Simulation summary

Within r²SCAN, for the best-conducting or the mean polarisation, Cu₂ZrIn intermetallic (Fm3̄m, No. 225) (remark: above a zero of ε1 at 1.04 eV that is too damped to count) is found to have a lowest plasmon energy (best-conducting or mean polarization) of 13.82 eV.

Within r²SCAN, for the best-conducting or the mean polarisation, Fe2CoAl (Immm) (remark: above a zero of ε1 at 2.19 eV that is too damped to count) is found to have a lowest plasmon energy (best-conducting or mean polarization) of 17.75 eV.

Within r²SCAN+rVV10, for the best-conducting or the mean polarisation, Ba₄Sn₉Bi₃ intermetallic (R3m, No. 160) is found to have a lowest plasmon energy (best-conducting or mean polarization) of 11.40 eV.

Fe₄Ni₃ intermetallic (P1̄, No. 2) was studied in r²SCAN, for the best-conducting or the mean polarisation, where its lowest plasmon energy (best-conducting or mean polarization) equals 11.97 eV.

ErZnAl (P63/mmc) was studied in r²SCAN, for the best-conducting or the mean polarisation (remark: above a zero of ε1 at 1.10 eV that is too damped to count), where its lowest plasmon energy (best-conducting or mean polarization) equals 14.13 eV.

the zirconium nitride Zr₂N (P4₂/mnm, No. 136) was studied in r²SCAN, for the best-conducting or the mean polarisation (remark: above a zero of ε1 at 1.70 eV that is too damped to count), where its lowest plasmon energy (best-conducting or mean polarization) equals 14.61 eV.

GaTi3N2 (P63/mmc) was studied in r²SCAN, for the best-conducting or the mean polarisation (remark: above a zero of ε1 at 0.34 eV that is too damped to count), where its lowest plasmon energy (best-conducting or mean polarization) equals 15.32 eV.

Ta₅W intermetallic (C2/m, No. 12) was studied in r²SCAN+rVV10, for the best-conducting or the mean polarisation (remark: above a zero of ε1 at 2.05 eV that is too damped to count), where its lowest plasmon energy (best-conducting or mean polarization) equals 22.95 eV.

Y₆Ga₂Al intermetallic (Pnma, No. 62) (wavelength: 555, thickness: 200) was studied in r²SCAN, for the best-conducting or the mean polarisation (remark: above a zero of ε1 at 0.16 eV that is too damped to count), where its lowest plasmon energy (best-conducting or mean polarization) equals 13.11 eV.

Li₂PtIn intermetallic (F4̄3m, No. 216) (wavelength: 532, thickness: 10) was studied in PBEsol, for the best-conducting or the mean polarisation (remark: above a zero of ε1 at 3.93 eV that is too damped to count), where its lowest plasmon energy (best-conducting or mean polarization) equals 12.31 eV.

Within r²SCAN, for the best-conducting or the mean polarisation, the nickel zinc germanide Ni₂Zn₂Ge (P3̄m1, No. 164) (remark: above a zero of ε1 at 2.52 eV that is too damped to count) is found to have a lowest plasmon energy (best-conducting or mean polarization) of 14.80 eV.

Within r²SCAN, for the best-conducting or the mean polarisation, the lanthanum nickel silicide LaNi₂Si (R3̄m, No. 166) (remark: above a zero of ε1 at 3.83 eV that is too damped to count) is found to have a lowest plasmon energy (best-conducting or mean polarization) of 13.61 eV.

Within r²SCAN, for the best-conducting or the mean polarisation, Sc₂HCl₂ (P3̄m1, No. 164) (remark: above a zero of ε1 at 0.58 eV that is too damped to count) is found to have a lowest plasmon energy (best-conducting or mean polarization) of 2.64 eV.

ZrNbN (P4/nmm) was studied in r²SCAN, for the best-conducting or the mean polarisation (remark: above a zero of ε1 at 2.44 eV that is too damped to count), where its lowest plasmon energy (best-conducting or mean polarization) equals 12.31 eV.

L12 MnNi₃ (Pm3̄m, No. 221) was studied in r²SCAN, for the best-conducting or the mean polarisation (remark: above a zero of ε1 at 1.66 eV that is too damped to count), where its lowest plasmon energy (best-conducting or mean polarization) equals 7.74 eV.

Within r²SCAN+rVV10, for the best-conducting or the mean polarisation, Ni4InSb (Cmcm) (remark: above a zero of ε1 at 0.62 eV that is too damped to count) is found to have a lowest plasmon energy (best-conducting or mean polarization) of 15.92 eV.

Within r²SCAN+U, for the best-conducting or the mean polarisation, cubic BaFeO₃ (wavelength: 633, thickness: 10) (remark: above a zero of ε1 at 1.23 eV that is too damped to count) is found to have a lowest plasmon energy (best-conducting or mean polarization) of 3.89 eV.

Within r²SCAN, for the best-conducting or the mean polarisation, AlHf4N3 (P63/mmc) (remark: above a zero of ε1 at 0.44 eV that is too damped to count) is found to have a lowest plasmon energy (best-conducting or mean polarization) of 17.55 eV.

Within r²SCAN, for the best-conducting or the mean polarisation, the scandium sulfide Sc₆S₅ (C2/m, No. 12) (remark: above a zero of ε1 at 3.44 eV that is too damped to count) is found to have a lowest plasmon energy (best-conducting or mean polarization) of 12.79 eV.

the sodium boride NaB₆ (Pm3̄m, No. 221) (wavelength: 1240, thickness: 10) was studied in r²SCAN, for the best-conducting or the mean polarisation, where its lowest plasmon energy (best-conducting or mean polarization) equals 2.26 eV.

the manganese aluminum carbide Mn₃AlC (Pm3̄m, No. 221) was studied in r²SCAN, for the best-conducting or the mean polarisation (remark: above a zero of ε1 at 0.36 eV that is too damped to count), where its lowest plasmon energy (best-conducting or mean polarization) equals 16.14 eV.

Sc₂Mo intermetallic (P4/nmm, No. 129) was studied in r²SCAN+rVV10, for the best-conducting or the mean polarisation (remark: above a zero of ε1 at 1.90 eV that is too damped to count), where its lowest plasmon energy (best-conducting or mean polarization) equals 11.69 eV.

LuFe₂Al₁₀ intermetallic (Cmcm, No. 63) was studied in r²SCAN, for the best-conducting or the mean polarisation (remark: above a zero of ε1 at 0.30 eV that is too damped to count), where its lowest plasmon energy (best-conducting or mean polarization) equals 17.12 eV.

Nb₅Rh intermetallic (C2/m, No. 12) was studied in r²SCAN, for the best-conducting or the mean polarisation, where its lowest plasmon energy (best-conducting or mean polarization) equals 10.64 eV.

the praseodymium rhenium silicide PrRe₄Si₂ (Cmmm, No. 65) (wavelength: 633, thickness: 10) was studied in PBEsol, for the best-conducting or the mean polarisation (remark: above a zero of ε1 at 1.16 eV that is too damped to count), where its lowest plasmon energy (best-conducting or mean polarization) equals 18.26 eV.

BaIn2Ge2 (P-3m1) (wavelength: 555, thickness: 200) was studied in PBEsol, for the best-conducting or the mean polarisation (remark: above a zero of ε1 at 0.46 eV that is too damped to count), where its lowest plasmon energy (best-conducting or mean polarization) equals 11.42 eV.

Within r²SCAN, for the best-conducting or the mean polarisation, Y3CuO (Cmcm) (remark: above a zero of ε1 at 3.38 eV that is too damped to count) is found to have a lowest plasmon energy (best-conducting or mean polarization) of 12.69 eV.

Within r²SCAN, for the best-conducting or the mean polarisation, Pr₂Cd₅ intermetallic (Ibam, No. 72) (remark: above a zero of ε1 at 1.20 eV that is too damped to count) is found to have a lowest plasmon energy (best-conducting or mean polarization) of 9.99 eV.

Within r²SCAN, for the best-conducting or the mean polarisation, the aluminum titanium vanadium nitride AlTi₂V₂N₃ (P6₃/mmc, No. 194) (remark: above a zero of ε1 at 0.37 eV that is too damped to count) is found to have a lowest plasmon energy (best-conducting or mean polarization) of 13.54 eV.

ZnSbAs (R3m) was studied in r²SCAN, for the best-conducting or the mean polarisation, where its lowest plasmon energy (best-conducting or mean polarization) equals 16.28 eV.

Within r²SCAN, for the best-conducting or the mean polarisation, Ti₂NbSn intermetallic (Cmcm, No. 63) (remark: above a zero of ε1 at 0.88 eV that is too damped to count) is found to have a lowest plasmon energy (best-conducting or mean polarization) of 18.03 eV.

ErOsGa3 (Pm-3m) was studied in r²SCAN, for the best-conducting or the mean polarisation (remark: above a zero of ε1 at 1.04 eV that is too damped to count), where its lowest plasmon energy (best-conducting or mean polarization) equals 17.21 eV.